Computed values

According to PBEsol, ZrTa3Al2C2 [P3m1] has a bulk modulus of 186 GPa.